NbTi3O8 in Pmm2, -1.2% biaxial strain in the (010) plane | r²SCAN | energy relative to the unstrained cell: 3.362 meV/atom | mean in-plane stress, positive in tension: -2.398 GPa
ordered Si0.5Ge0.5 in P3m1, trigonal, -0.8% biaxial strain in the (0001) plane | Tersoff (force field) | energy relative to the unstrained cell: 1.727 meV/atom | mean in-plane stress, positive in tension: -1.643 GPa
Al5GaP6 in P31m, trigonal, -1.6% biaxial strain in the (0001) plane | PBE | energy relative to the unstrained cell: 6.359 meV/atom | mean in-plane stress, positive in tension: -3.117 GPa
AgAuMg2 in Fm-3m, cubic, -1.5% biaxial strain in the (111) plane | PET-OMAD-S (machine-learned potential) | energy relative to the unstrained cell: 4.249 meV/atom | mean in-plane stress, positive in tension: -2.678 GPa
ordered Ge0.125Si0.875 in R3m, rhombohedral, -2.25% biaxial strain in the (0001) plane, other dimensions held | MACE-MPA-0 (machine-learned potential) | energy relative to the unstrained cell: 14.64 meV/atom | mean in-plane stress, positive in tension: -5.281 GPa
hafnium nitride (HfN) in P6_3/mmc, hexagonal, +1% biaxial strain in the (0001) plane, other dimensions held | PW91 (remark: doubtful: it includes the strain energy of another functional's geometry) | energy relative to the unstrained cell: -6.183 meV/atom
Ga3In3O12W in R3, rhombohedral, -2% biaxial strain in the (0001) plane | PBE | energy relative to the unstrained cell: 5.265 meV/atom | mean in-plane stress, positive in tension: -3.442 GPa
ordered CoSi0.25Ge0.75 in R3, rhombohedral, +2% biaxial strain in the (0001) plane | MACE-MPA-0 (machine-learned potential) | energy relative to the unstrained cell: 10.04 meV/atom | mean in-plane stress, positive in tension: 6.460 GPa
O5SnW in Cc, monoclinic, -3% uniaxial strain along [010] | r²SCAN | energy relative to the unstrained cell: 5.087 meV/atom | uniaxial stress, positive in tension: -4.256 GPa
W4Ag in Fmmm, -1.2% biaxial strain in the (001) plane | EAM (force field) | energy relative to the unstrained cell: 7.238 meV/atom | mean in-plane stress, positive in tension: -5.980 GPa
Hf2NbVO8 in Cmm2, -3% uniaxial strain along [100], other dimensions held | PET-OMat-S (machine-learned potential) | energy relative to the unstrained cell: 15.92 meV/atom | uniaxial stress, positive in tension: -14.29 GPa
Ti2CS2 in I4/mmm, +1% biaxial strain in the (001) plane, other dimensions held | optB88-vdW | energy relative to the unstrained cell: 3.833 meV/atom | mean in-plane stress, positive in tension: 3.286 GPa
rock-salt sodium hydride, -1% biaxial strain in the (001) plane | LDA | energy relative to the unstrained cell: 0.623 meV/atom | mean in-plane stress, positive in tension: -0.802 GPa
Hg3Mg3SSe5 in Cm, monoclinic, +1.5% biaxial strain in the (001) plane | PET-OMat-S (machine-learned potential) | energy relative to the unstrained cell: 3.115 meV/atom | mean in-plane stress, positive in tension: 1.176 GPa
Ba2O6TiZr in Fm-3m, cubic, -1.5% uniaxial strain along [111], other dimensions held | r²SCAN | energy relative to the unstrained cell: 3.455 meV/atom | uniaxial stress, positive in tension: -4.923 GPa
BaSi2 in P6/mmm, +1% uniaxial strain along [1-100] | MACE-MPA-0 (machine-learned potential) | energy relative to the unstrained cell: 0.286 meV/atom | uniaxial stress, positive in tension: 0.363 GPa
wurtzite boron nitride, -1.6% biaxial strain in the (11-20) plane | PET-OMAD-S (machine-learned potential) | energy relative to the unstrained cell: 9.555 meV/atom | mean in-plane stress, positive in tension: -16.73 GPa
Cu2Sc in I4/mmm, tetragonal, +1.6% biaxial strain in the (001) plane | PET-MAD-S 1.6 (machine-learned potential) | energy relative to the unstrained cell: 3.320 meV/atom | mean in-plane stress, positive in tension: 2.220 GPa
fluorite-type AuIn2, +0.5% biaxial strain in the (001) plane | MACE-MPA-0 (machine-learned potential) | energy relative to the unstrained cell: 0.273 meV/atom | mean in-plane stress, positive in tension: 0.354 GPa
NaPSr in P-62m, hexagonal, +1% biaxial strain in the (0001) plane | PBEsol | energy relative to the unstrained cell: 1.311 meV/atom | mean in-plane stress, positive in tension: 0.829 GPa
Cl3K2Na in P-3m1, trigonal, -1.5% biaxial strain in the (0001) plane | MACE-MPA-0 (machine-learned potential) | energy relative to the unstrained cell: 1.227 meV/atom | mean in-plane stress, positive in tension: -0.451 GPa
AsGa4PSb2 in Pm, monoclinic, -1.2% uniaxial strain along [100] | SevenNet-l3i5 (machine-learned potential) | energy relative to the unstrained cell: 0.591 meV/atom | uniaxial stress, positive in tension: -0.610 GPa
Fe2Ga3Al3 in P2/m, +0.5% biaxial strain in the (001) plane | PBE | energy relative to the unstrained cell: 0.466 meV/atom | mean in-plane stress, positive in tension: 0.988 GPa
TiTaW in Imma, -1.2% uniaxial strain along [001] | SevenNet-l3i5 (machine-learned potential) | energy relative to the unstrained cell: 1.015 meV/atom | uniaxial stress, positive in tension: -1.589 GPa
MgS2SeZn2 in P3m1, trigonal, +3% biaxial strain in the (0001) plane, other dimensions held | PET-OMAD-S+D3(BJ) (machine-learned potential) | energy relative to the unstrained cell: 17.59 meV/atom | mean in-plane stress, positive in tension: 4.268 GPa
HfN4SnZn2 in Pc, monoclinic, +1.5% uniaxial strain along [010], other dimensions held | PET-MAD-S 1.6 (machine-learned potential) | energy relative to the unstrained cell: 2.076 meV/atom | uniaxial stress, positive in tension: 3.299 GPa
MoS3SeW in P3m1, trigonal, +2.25% shear strain between [1-100] and [11-20] | PET-OMAD-S+D3(BJ) (machine-learned potential) | energy relative to the unstrained cell: 2.288 meV/atom | shear stress: 1.951 GPa
PdIn in Pm-3m, -0.5% uniaxial strain along [001] | PET-MAD-S 1.6 (machine-learned potential) | energy relative to the unstrained cell: 0.045 meV/atom | uniaxial stress, positive in tension: -0.156 GPa
O2PtS2Sr2 in Imm2, orthorhombic, -1% uniaxial strain along [001] | MACE-MPA-0 (machine-learned potential) | energy relative to the unstrained cell: 0.700 meV/atom | uniaxial stress, positive in tension: -1.162 GPa
BaCeF2O2 in R3m, rhombohedral, +1% biaxial strain in the (10-10) plane | PET-OMat-S (machine-learned potential) | energy relative to the unstrained cell: 0.970 meV/atom | mean in-plane stress, positive in tension: 0.919 GPa
double perovskite La2MgO6Ti, +0.8% uniaxial strain along [100] | CHGNet 0.3.0 (machine-learned potential) | energy relative to the unstrained cell: 0.422 meV/atom | uniaxial stress, positive in tension: 1.315 GPa
B2La in P6/mmm, hexagonal, +3% biaxial strain in the (11-20) plane | PBEsol (remark: doubtful) | energy relative to the unstrained cell: 12.76 meV/atom